Calculated properties

DFT (r2SCAN) run on AgCuGa2Se4 (space group I-4) finished: electronic permittivity by r2SCAN = 8.94
r²SCAN+rVV10 with HSE06 band edges run on Immm Sr2PdO3(101) on P63/mmc WSe2(0001) finished: valence offset (film less substrate) = 0.144 eV, conduction offset (film less substrate) = 0.759 eV
r²SCAN+rVV10 run on hexagonal VB2(10-11) deposited on α-Ti3AlC2(0001) finished: work of separation = 4.64 J/m², shortest distance across = 2.18 Å, contact potential = -0.0877 eV
r²SCAN+rVV10 run on cubic TiC(100) deposited on monoclinic MgWO4(010) (remark: this method failed a lab check: work of separation) finished: work of separation = 0.529 J/m²
r²SCAN+rVV10 run on Pnma NiSi(001) on Pm-3m SrZrO3(100) finished: shortest distance across = 1.73 Å, interface dipole = 2.10 eV
r²SCAN+rVV10 run on cubic Ca(110) deposited on cubic LaCd(110) finished: work of separation = 1.40 J/m², shortest distance across = 3.24 Å, contact potential = -0.281 eV
r²SCAN+rVV10 run on hexagonal Si3N4(10-10) deposited on tetragonal BaO2(001) finished: work of separation = 2.07 J/m², shortest distance across = 1.67 Å, interface dipole = 1.66 eV
HSE06 + spin-orbit coupling run on interface of Ge with AlAs1−xPx (x = 0.125) grown on GaAs(110) finished: hole barrier from the first layer into the second = 1.31 eV, theoretical first layer's gap = 0.711 eV, theoretical second layer's gap = 1.99 eV